Calculated properties

[ωB97M-V/SMD//B3LYP-D4] Ga–N bond cleavage in Ga(NH2)2(NH3)-NHGa(NH2)2(NH3) (a cluster model of GaN) by HF together with H3O⁺ in aqueous solution, with 3 extra waters treated explicitly, 1 mol L⁻¹ preassembled etchant, metal first coordinates the incoming group (remark: this method missed its lab check; includes the metal's uptake of water; the metal may hold too few waters; forms with a further bridge, which can be much lower, were left out): ΔEel(separated reactants → reactant complex) = -424.7 kJ mol⁻¹, relative electronic energy of TS1 (Ga–F bond forming, separated reactants = 0) = -397.5 kJ mol⁻¹, electronic energy change from separated reactants to the intermediate in which the metal has gained a ligand other than water and the bond is still intact = -442.1 kJ mol⁻¹, TS2 electronic energy (Ga-N bond breaks, vs. free reactants) = -368.0 kJ mol⁻¹, E_elec(PC) rel. to isolated reactants = -450.7 kJ mol⁻¹
[ωB97M-V/SMD//B3LYP-D4] OH⁻-induced Si-H bond rupture in the Si(GeH3)3-H cluster of SiGe, with N(CH3)4⁺, in water, 1 M pre-complexed etchant, +3 explicit H2O, associative route (remark: this method missed its lab check): ΔEel(separated reactants → reactant complex) = -31.3 kJ mol⁻¹, relative electronic energy of TS1 (Si–O bond forming, separated reactants = 0) = -21.4 kJ mol⁻¹, electronic energy change on forming the intermediate adduct from the isolated reactants = -45.0 kJ mol⁻¹, electronic energy of the second transition state (Si–H bond breaking with hydrogen transfer) with respect to the isolated reactants = 31.3 kJ mol⁻¹, E_elec(PC) rel. to isolated reactants = -97.6 kJ mol⁻¹
[ωB97M-V/SMD//B3LYP-D4] the aqueous cleavage of the Si-N bond of Si(NHSiH3)(NH2)2-NH2 (a cluster model of silicon nitride) by HO2⁻ (keeping its O-O bond), 3 further explicit waters, etchant at 1 mol/L, associative path (remark: this method missed its lab check): ΔEel(separated reactants → reactant complex) = -45.2 kJ mol⁻¹, relative electronic energy of TS1 (Si–O bond forming, separated reactants = 0) = -22.7 kJ mol⁻¹, ΔEel (separated reactants → INT1 adduct) = -41.6 kJ mol⁻¹, electronic energy of TS2 (H transfer) relative to the separated reactants = -25.5 kJ mol⁻¹, relative electronic energy of the second intermediate (adduct, separated reactants set to zero) = -58.9 kJ mol⁻¹, electronic energy of TS3 (Si-N bond cleavage) relative to the separated reactants = -47.1 kJ mol⁻¹
[ωB97M-V/SMD//B3LYP-D4] aqueous-phase scission of the titanium–oxygen bond in Ti(OH)3-OTi(OH)3 (a molecular model for TiO2) by the F⁻ ion, etchant at 1 mol/L, no additional explicit waters, path with prior binding of the new group to the metal (remark: this method missed its lab check; includes the metal's uptake of water; the metal may hold too few waters; with so few waters the separated reactants lie too high, so the etchant seems too reactive; forms with a further bridge, which can be much lower, were left out): ΔEel(separated reactants → reactant complex) = -91.4 kJ mol⁻¹, relative electronic energy of TS1 (Ti–F bond forming, separated reactants = 0) = -83.7 kJ mol⁻¹, electronic energy change from separated reactants to the intermediate in which the metal has gained a ligand other than water and the bond is still intact = -124.6 kJ mol⁻¹, TS2 electronic energy (Ti-O bond breaks, vs. free reactants) = -86.9 kJ mol⁻¹, E_elec(PC) rel. to isolated reactants = -103.9 kJ mol⁻¹
[ωB97M-V/SMD//B3LYP-D4] acid hydrolysis of the Si–N bond in the silicon nitride cluster model SiF3-N(SiH3)2 by H3O⁺ in aqueous solution, no further explicit waters, etchant at 1 mol/L, associative path (remark: this method missed its lab check; with so few waters the separated reactants lie too high, so the etchant seems too reactive): ΔEel(separated reactants → reactant complex) = -7.4 kJ mol⁻¹, relative electronic energy of TS1 (Si–O bond forming, separated reactants = 0) = 14.6 kJ mol⁻¹, electronic energy change on forming the intermediate adduct from the isolated reactants = -33.5 kJ mol⁻¹, electronic energy of TS2 (Si-N bond cleavage and H transfer) relative to the separated reactants = 53.7 kJ mol⁻¹, E_elec(PC) rel. to isolated reactants = -81.4 kJ mol⁻¹
[ωB97M-V/SMD//B3LYP-D4] the aqueous oxidation of the Si-Ge bond of SiH(OH)2-GeH3 (a cluster model of SiGe) by H2O2 with HCl, 3 further explicit waters, etchant at 1 mol/L, its parts already together, multistep oxidation (remark: this method missed its lab check): ΔEel(separated reactants → reactant complex) = -43.6 kJ mol⁻¹, electronic energy of the first transition structure (Si–O formation accompanied by H transfer) measured from the reactants at infinite separation = -1.1 kJ mol⁻¹, ΔEel (separated reactants → INT1 adduct) = -6.2 kJ mol⁻¹, electronic energy of TS2 (H transfer) relative to the separated reactants = -1.1 kJ mol⁻¹, relative electronic energy of the second intermediate (adduct, separated reactants set to zero) = -11.8 kJ mol⁻¹, electronic energy of the third transition state relative to the separated reactants (Ge-O forms, Si-Ge breaks, O-O breaks and H transfer) = 33.4 kJ/mol
[ωB97M-V/SMD//B3LYP-D4] cluster-model (Si10, H-capped, (100)-like) edge Si(OH)F-Si bond under oxidation by peracetic acid (PAA) with HF in aqueous solution, 3 more explicit waters, c(etchant) = 1 mol/L, etchant preassembled, oxidation in multiple steps (remark: this method missed its lab check): ΔEel(separated reactants → reactant complex) = -44.4 kJ mol⁻¹, electronic energy of the first transition structure (Si–O formation accompanied by H transfer) measured from the reactants at infinite separation = -22.2 kJ mol⁻¹, ΔEel (separated reactants → INT1 adduct) = -30.9 kJ mol⁻¹, electronic energy of TS2 (H transfer) relative to the separated reactants = -19.2 kJ mol⁻¹, relative electronic energy of the second intermediate (adduct, separated reactants set to zero) = -29.5 kJ mol⁻¹, electronic energy of the third transition state relative to the separated reactants (Si-O forms, Si-Si breaks, O-O breaks and 4 H transfers) = 7.2 kJ/mol
[ωB97M-V/SMD//B3LYP-D4] HF(aq) cleavage of Si-O in Si(CF3)(OH)2-OSiH3, a model cluster for a low-k film or a monolayer of silane, with 3 extra explicit water molecules and 1 M etchant, via an associative route (remark: this method missed its lab check): ΔEel(separated reactants → reactant complex) = -39.2 kJ mol⁻¹, electronic energy of TS1 (Si–F bond formation and 2 H transfers) relative to the separated reactants = -30.1 kJ mol⁻¹, ΔEel (separated reactants → INT1 adduct) = -67.1 kJ mol⁻¹, electronic energy of TS2 (H transfer) relative to the separated reactants = -42.3 kJ mol⁻¹, relative electronic energy of the second intermediate (adduct, separated reactants set to zero) = -40.7 kJ mol⁻¹, electronic energy of TS3 (Si-O bond cleavage) relative to the separated reactants = -41.5 kJ mol⁻¹
[ωB97M-V/SMD//B3LYP-D4] Si–Ge bond cleavage in SiH2(GeH3)-GeH3 (a cluster model of SiGe) by HF together with H3O⁺ in aqueous solution, 1 M pre-complexed etchant, +3 explicit H2O, associative route (remark: this method missed its lab check): ΔEel(separated reactants → reactant complex) = -24.2 kJ mol⁻¹, ΔEel (separated reactants → INT1 adduct) = 40.9 kJ mol⁻¹, INT2 electronic energy relative to infinitely separated reactants (bond broken, new substituent on the central atom) = 63.1 kJ mol⁻¹, E_rel of TS3 (2 H transfers, electronic energy, zero at isolated reactants) = 71.1 kJ mol⁻¹, E_elec(PC) rel. to isolated reactants = -90.4 kJ mol⁻¹
[ωB97M-V/SMD//B3LYP-D4] aqueous-phase scission of the germanium–oxygen bond in Ge(SiH3)3-OH (a molecular model for SiGe) by the F⁻ ion, with 3 extra explicit water molecules and 1 M etchant, via an associative route (remark: this method missed its lab check): ΔEel(separated reactants → reactant complex) = -41.8 kJ mol⁻¹, ΔEel (separated reactants → INT1 adduct) = -27.3 kJ mol⁻¹, electronic energy of TS2 (H transfer) relative to the separated reactants = 13.5 kJ mol⁻¹, relative electronic energy of the second intermediate (adduct, separated reactants set to zero) = 13.1 kJ mol⁻¹, electronic energy at the third saddle point (breaking Ge···O bond, transfer of H) with the separated reactants taken as zero = 18.8 kJ mol⁻¹, E_elec(PC) rel. to isolated reactants = 14.0 kJ mol⁻¹
[ωB97M-V/SMD//B3LYP-D4] the aqueous cleavage of the Si-O bond of Si(OH)3-OB(OH)2 (a cluster model of borosilicate glass) by HF with HCl, 3 further explicit waters, etchant at 1 mol/L, its parts already together, associative path (remark: this method missed its lab check): ΔEel(separated reactants → reactant complex) = -52.7 kJ mol⁻¹, electronic energy of the first transition structure (Si–F formation accompanied by H transfer) measured from the reactants at infinite separation = -24.6 kJ mol⁻¹, ΔEel (separated reactants → INT1 adduct) = -57.4 kJ mol⁻¹, electronic energy of TS2 (H transfer) relative to the separated reactants = -48.8 kJ mol⁻¹, relative electronic energy of the second intermediate (adduct, separated reactants set to zero) = -61.8 kJ mol⁻¹, electronic energy of TS3 (Si-O bond cleavage) relative to the separated reactants = -58.6 kJ mol⁻¹
[ωB97M-V/SMD//B3LYP-D4] the aqueous cleavage of the Si-N bond of Si(CH3)(OH)2-NHSiH3 (a cluster model of SiCN) by HF with H3PO4, 3 further explicit waters, etchant at 1 mol/L, its parts already together, associative path (remark: this method missed its lab check): ΔEel(separated reactants → reactant complex) = -58.5 kJ mol⁻¹, electronic energy of the first transition structure (Si–F formation accompanied by H transfer) measured from the reactants at infinite separation = -36.7 kJ mol⁻¹, electronic energy change on forming the intermediate adduct from the isolated reactants = -85.0 kJ mol⁻¹, TS2 electronic energy (Si-N bond breaks, vs. free reactants) = -77.5 kJ mol⁻¹, E_elec(PC) rel. to isolated reactants = -132.5 kJ mol⁻¹
[ωB97M-V/SMD//B3LYP-D4] the aqueous cleavage of the Si-Si bond of Si(SiH3)2(OH)-SiH3 (a cluster model of silicon) by water (helped by NH3), 3 further explicit waters, etchant at 1 mol/L, direct path with no adduct (remark: this method missed its lab check): ΔEel(separated reactants → reactant complex) = -46.4 kJ mol⁻¹, electronic energy of the first transition state relative to the separated reactants (Si-O forms, Si-Si breaks and H transfer) = 6.1 kJ/mol, electronic energy of intermediate IM (target bond cleaved, entering group bonded to the central atom) measured from the separated-reactant limit = -24.4 kJ mol⁻¹, electronic energy of TS2 (H transfer) relative to the separated reactants = -13.4 kJ mol⁻¹, E_elec(PC) rel. to isolated reactants = -121.3 kJ mol⁻¹
[ωB97M-V/SMD//B3LYP-D4] breaking of the Si-N bond of Si(SiH3)2(NH2)-NHSiH3 by OH⁻ in water (silicon-rich nitride cluster model), with 3 extra explicit water molecules and 1 M etchant, via an associative route (remark: this method missed its lab check): ΔEel(separated reactants → reactant complex) = -37.4 kJ mol⁻¹, relative electronic energy of TS1 (Si–O bond forming, separated reactants = 0) = -28.8 kJ mol⁻¹, ΔEel (separated reactants → INT1 adduct) = -67.8 kJ mol⁻¹, electronic energy of TS2 (H transfer) relative to the separated reactants = -33.6 kJ mol⁻¹, relative electronic energy of the second intermediate (adduct, separated reactants set to zero) = -62.2 kJ mol⁻¹, TS3 electronic energy referenced to the free reactants (Si-O bond-forming step) = -21.8 kJ mol⁻¹
[ωB97M-V/SMD//B3LYP-D4] rupture of the Si–N linkage of Si(NH2)2(OH)–NHSiH3 (a molecular model of silicon nitride) on reaction with the F⁻ ion in water, 1 extra explicit H2O, etchant concentration 1 mol/L, stepwise via adduct (remark: this method missed its lab check; with so few waters the separated reactants lie too high, so the etchant seems too reactive): ΔEel(separated reactants → reactant complex) = -52.1 kJ mol⁻¹, relative electronic energy of TS1 (Si–F bond forming, separated reactants = 0) = -29.0 kJ mol⁻¹, ΔEel (separated reactants → INT1 adduct) = -54.2 kJ mol⁻¹, electronic energy of TS2 (H transfer) relative to the separated reactants = -1.6 kJ mol⁻¹, relative electronic energy of the second intermediate (adduct, separated reactants set to zero) = -8.1 kJ mol⁻¹, electronic energy at the third saddle point (breaking Si···N bond, transfer of H) with the separated reactants taken as zero = -5.6 kJ mol⁻¹
[ωB97M-V/SMD//B3LYP-D4] wet-etch step in which H3PO4 in water breaks the Mo-O bond of the MoO3 cluster model MoO2(OH)-OMoO2OH, plus 2 explicit H2O, etchant conc. 1 M, route beginning with attachment of the incoming group to the metal (remark: this method missed its lab check; includes the metal's uptake of water; the metal may hold too few waters; forms with a further bridge, which can be much lower, were left out): ΔEel(separated reactants → reactant complex) = -76.8 kJ mol⁻¹, electronic energy of the first transition structure (Mo–O formation accompanied by H transfer) measured from the reactants at infinite separation = -44.9 kJ mol⁻¹, ΔE_elec of Int1 (incoming non-aqua ligand coordinated to the metal, bond not yet cleaved) relative to infinitely separated reactants = -90.7 kJ mol⁻¹, electronic energy of TS2 (H transfer) relative to the separated reactants = -56.4 kJ mol⁻¹, ΔE_elec (separated reactants → Int2, bond intact, new metal-bound group other than H2O) = -66.3 kJ mol⁻¹, electronic energy of TS3 (Mo-O bond cleavage) relative to the separated reactants = -38.4 kJ mol⁻¹